Calculated properties

Calculations on GaIn5N2As4 (No. 8) with PBEsol yield a calculated band gap of 0.00 eV.
Calculations on MoH3F3 (No. 160) with rMS-RPBEl yield a calculated band gap of 2.79 eV.
Calculations on Sr2Ge3Se8 (No. 12) (under 4 GPa pressure) with HSE06 yield a calculated band gap of 0.43 eV.
Calculations on SnCuAg2 (No. 123) with PBEsol yield a calculated band gap of 0.00 eV.
Calculations on H4NiO2Br2 (C2/m) with M08-SO yield a calculated band gap of 7.00 eV.
With PBEsol, we obtain for InCu2Y2 (No. 127) (uniaxial strain ε = +0.8% along [110]) a calculated band gap of 0.00 eV.
With SG4, we obtain for Al4GaN2As3 (No. 119) a calculated band gap of 0.97 eV.
With r²SCAN, we obtain for W2TiHfC3 (No. 8) (lattice parameters set to TiNbW2C3 values) a calculated band gap of 0.00 eV.
With HSE06, we obtain for AuMg2CrN (No. 123) (remark: not the ground state) a calculated band gap of 0.00 eV.
With HSE12, we obtain for LuLa3Ba3O9 (No. 146) a calculated band gap of 4.92 eV.
With HSE06, we obtain for SnHgAg2S4 (No. 40) a calculated band gap of 0.68 eV. In the lab, SnHgAg2S4 (orthorhombic) shows a band gap of 1.38 eV (298 K).
Calculations on rock-salt ScBi (Fm-3m) with HISS yield a calculated band gap of 0.00 eV.